We ran r2SCAN on Sr3CoC3PN2 (#6) (remark: doubtful: the cell and its end members may not have kept one structure) and found that its energy of mixing ΔE_mix (reference states: Sr3CoC3N3 and Sr3CoC3P3, both in space group P63/m) is 12.17 meV/atom.